Calculated properties

Task: estimate the DFT-r2SCAN result for Ga on Al's site next to a vacancy of Al in theta-Al2O3 (C2/m) (remark: Ga_Al–v_Al(-3) may not be converged; v_Al(-3) may not be converged).
Answer: binding energy of the complex (> 0 is attractive) for Ga_Al[0] + V_Al[3-] ⇌ (Ga_Al-V_Al)[3-] 0.12 eV

Task: estimate the DFT-HSE06 result for Cl on O's site next to Li on Ga's site in β-Ga2O3 (C2/m) (remark: the host may rearrange around Cl_O–Li_Ga(+2)).
Answer: binding energy of the complex (> 0 is attractive) for Cl_O[1+] + Li_Ga[1+] ⇌ (Cl_O-Li_Ga)[2+] 0.84 eV